r2SCAN gives Zr3GeO8 (space group I-42m, no. 121) a shear modulus of 65 GPa and a modulus of elasticity of 177 GPa.
r2SCAN+U gives Ni6(P3O10)(P2O7)2 (space group P21/m, no. 11) a shear modulus of 55 GPa and a modulus of elasticity of 139 GPa.
r2SCAN predicts that CuSbSe (space group Pbcn) has a shear modulus of 24 GPa and a modulus of elasticity of 63.5 GPa.
r2SCAN predicts that TiCoPt (space group Cmcm, no. 63) has a shear modulus of 76 GPa and a modulus of elasticity of 202 GPa.
r2SCAN gives LaCuOS (space group P4/nmm, no. 129) a shear modulus of 44 GPa and a modulus of elasticity of 115 GPa.
r2SCAN predicts that Y3CoO6 (space group Cmc21, no. 36) has a shear modulus of 60 GPa and a modulus of elasticity of 158 GPa.
r2SCAN predicts that Pd4InAs3 (space group Imm2) has a shear modulus of 27.6 GPa and a modulus of elasticity of 77.3 GPa.
r2SCAN predicts that Ca2RuH6 (space group Fm-3m, no. 225) has a shear modulus of 45 GPa and a modulus of elasticity of 108 GPa.
r2SCAN gives BiTi8O7 (space group Cmmm, no. 65) a shear modulus of 91 GPa and a modulus of elasticity of 231 GPa.
r2SCAN gives YFeCo (space group Imma, no. 74) a shear modulus of 49 GPa and a modulus of elasticity of 126 GPa.
r2SCAN+rVV10 predicts that Na3Au3Sb2 (space group R-3m, no. 166) has a shear modulus of 16 GPa and a modulus of elasticity of 42 GPa.
In the lab, Ni2TiAl (phase not stated) shows a Young's modulus of 262.3 GPa (reaction phase in brazed joint, nanoindentation). r2SCAN gives L21-Ni2TiAl a shear modulus of 72 GPa and a modulus of elasticity of 190 GPa.
r2SCAN gives Hf2Ta2C3 (space group R-3m, no. 166) a shear modulus of 183 GPa and a modulus of elasticity of 443 GPa.
r2SCAN predicts that ScMg2Al (space group Pmmm, no. 47) has a shear modulus of 34 GPa and a modulus of elasticity of 86 GPa.
r2SCAN predicts that Li4InF7 (space group F-43m, no. 216) has a shear modulus of 16 GPa and a modulus of elasticity of 45 GPa.
r2SCAN predicts that RbK2(CO3)F (space group C2) has a shear modulus of 14 GPa and a modulus of elasticity of 37 GPa.
r2SCAN gives NaSbSe2 (space group R-3m, no. 166) a shear modulus of 25 GPa and a modulus of elasticity of 62 GPa.
r2SCAN gives V3GaC (space group Cmcm) a shear modulus of 93 GPa and a modulus of elasticity of 240 GPa.
r2SCAN predicts that VMn2B4 (space group Immm) has a shear modulus of 221 GPa and a modulus of elasticity of 515 GPa.
r2SCAN gives Sr5Ti5O13 (space group P4/m, no. 83) a shear modulus of 80 GPa and a modulus of elasticity of 201 GPa.
r2SCAN+rVV10 gives Hg3Te2Br2 (space group I213, no. 199) a shear modulus of 6 GPa and a modulus of elasticity of 17 GPa.
r2SCAN gives Cs2RbScF6 (space group Fm-3m) a shear modulus of 15 GPa and a modulus of elasticity of 39.5 GPa.
Experimentally, CaMoO4 (I41/a) has a Young's modulus of 103 GPa. Experimentally, CaMoO4 (tetragonal, I41/a) has a shear modulus of 40 GPa (single crystal, 298 K, Hill average of single-crystal constants, adiabatic, ultrasonic pulse). r2SCAN gives CaMoO4 (space group F-43m, no. 216) a shear modulus of 5 GPa and a modulus of elasticity of 15 GPa.
r2SCAN predicts that Gd3RuO7 (space group Cmc21, no. 36) has a shear modulus of 74 GPa and a modulus of elasticity of 188 GPa.